First-principles data

r²SCAN+D3(BJ) gives MgCuAgZn6 in Cm, no. 8 (biaxially strained by +0.75% in the (010) plane) a DOS near E_F (about ±0.2 eV) of 0.251 states/eV per atom.
GW (G₀W₀@PBEsol) predicts that AgCN in R3m has a computed minimum direct band gap of 5.986 eV.
PET-OMat-S (machine-learned potential) predicts that MnCoNi14 in Amm2, no. 38 ([010] axis strained uniaxially by -1.2%) has a cell volume per atom of 10.9 Å³ per atom.
LAK gives Ti3Si2GeN8 in Cm, no. 8 (under 10 GPa) a computed minimum direct band gap of 1.781 eV.